otherwise H-covered Si(110), band of the antisymmetric Si-Cl stretch of Cl bonded to Si (one mode per cell) at the reacting site after the step SiH2Cl2(g) → SiHCl2* + H* (at two bonded surface atoms (bare Ge and bare Ge)), 1.3 nm² cell / DFT-PBEsol (remark: the product may have lower forms) / wave number (harmonic): 546 cm^-1
gas-phase dissociative ionization e⁻ + SiH3(tBu) → SiH3⁺ + tBu + 2 e⁻ / PBE0-D3(BJ)//ωB97X-D3(BJ) (remark: not checked against measurements) / thermodynamic threshold (T = 0 K): 11.34 eV